compound & symmetry & system & experiment & theory & remark & result \\
\hline
TaKO3 & Pm-3m & substitutional Ca on the K site, 1 in every 8 substituted & undoped TaKO3 (perovskite, cubic, Pm-3m): band gap 3.62 eV (286 K, second of two analyses, Faraday effect) & r2SCAN+D3(BJ)-ATM & - & calculated largest E_g near the Fermi energy 2.801 eV; calculated E_gap (HOMO-LUMO) 0.000 eV \\
2H-MoSe2 & - & substitutional Ca on the Mo site, 12.5% Ca doping & undoped MoSe2 (layer-type, P63/mmc): band gap 1.1 eV & SOGGA11-X & doubtful & calculated largest E_g near the Fermi energy 0.910 eV; calculated E_gap (HOMO-LUMO) 0.910 eV; total magnetization of the cell 2 Bohr magnetons \\